Simulation summary

| crystal | space group | theory | result |
|---|---|---|---|
| TaV2Se4S2 | P3m1 | r2SCAN + SOC | orbital moment of Ta for a-axis magnetisation -0.017 Bohr magnetons |
| Fe1 La2 Si1 | R3m | r2SCAN + SOC | μ_orb of Fe (spins ∥ c) 0.053 Bohr magnetons |
| Fe1 Hf2 V3 | P6_3/mmc | r2SCAN + SOC | μ_orb of V (spins ∥ c) -0.017 Bohr magnetons; V orbital moment for magnetization along [120] -0.039 Bohr magnetons; Fe orbital moment for magnetization along [120] 0.033 Bohr magnetons |
| CrNi2Rh | P4/mmm | r2SCAN + SOC | μ_orb of Cr (spins ∥ c) 0.005 Bohr magnetons; μ_orb of Rh (spins ∥ c) 0.049 Bohr magnetons; orbital moment of Cr for a-axis magnetisation -0.002 Bohr magnetons; orbital moment of Rh for a-axis magnetisation 0.049 Bohr magnetons |
| Mn1 Ni1 Pd2 | P4/mmm | r2SCAN + SOC | μ_orb of Mn (spins ∥ c) 0.013 Bohr magnetons; μ_orb of Pd (spins ∥ c) 0.024 Bohr magnetons; orbital moment of Mn for a-axis magnetisation 0.009 Bohr magnetons; orbital moment of Pd for a-axis magnetisation 0.021 Bohr magnetons |
| Ti2MnFePt2Ga2 | P-4m2 | r2SCAN + SOC | μ_orb of Mn (spins ∥ c) 0.048 Bohr magnetons; μ_orb of Fe (spins ∥ c) 0.021 Bohr magnetons; orbital moment of Mn for a-axis magnetisation 0.031 Bohr magnetons; orbital moment of Fe for a-axis magnetisation 0.024 Bohr magnetons |
| YCo2GeP | I4mm | r2SCAN + SOC | μ_orb of Y (spins ∥ c) -0.004 Bohr magnetons; orbital moment of Y for a-axis magnetisation -0.006 Bohr magnetons; orbital moment of Co for a-axis magnetisation 0.022 Bohr magnetons |
| Hf1 Mn2 Si2 | I4/mmm | r2SCAN + SOC | μ_orb of Hf (spins ∥ c) 0.000 Bohr magnetons; μ_orb of Mn (spins ∥ c) 0.027 Bohr magnetons; μ_orb of Si (spins ∥ c) 0.001 Bohr magnetons; orbital moment of Hf for a-axis magnetisation -0.019 Bohr magnetons; orbital moment of Mn for a-axis magnetisation 0.042 Bohr magnetons; orbital moment of Si for a-axis magnetisation -0.002 Bohr magnetons |